DFT results

At the r2SCAN+rVV10 level, LaH2Br [R-3m] shows an E_f of -1.3 eV per atom. At the r²SCAN level, ScMo2Fe9 [R-3m] shows an E_f of 0.1 eV per atom. According to r²SCAN, Ir3Ge7-type Mo3Sb7 has an E_f of 0.0 eV per atom. According to r²SCAN, CaPt4In6 [I-42m] has an E_f of -0.7 eV per atom. According to r2SCAN+rVV10, C18H15F4IrNO [P-1] has an E_f of -0.2 eV per atom. At the r2SCAN+rVV10 level, Ba2HgThS5 [Cmc21] shows an E_f of -2.0 eV per atom. At the r²SCAN level, Hf4RhIr3 [I4/mmm] shows an E_f of -1.0 eV per atom. At the r2SCAN+U level, Cs3UCl6 [P21/c] shows an E_f of -2.3 eV per atom. At the r²SCAN level, Ti8VGa2 [Immm] shows an E_f of -0.2 eV per atom. According to r2SCAN+rVV10, RbNbCl6 [C2/c] has an E_f of -1.8 eV per atom. According to r²SCAN, LiPaTa2O8 [C2/m] has an E_f of -3.2 eV per atom. According to r²SCAN, ScCo2Sn2 [Pmmn] has an E_f of -0.2 eV per atom.